WC gives Na2CuSnCl6 (space group R3) a N(E) within ~0.2 eV of EF of 0.213 states/eV per atom.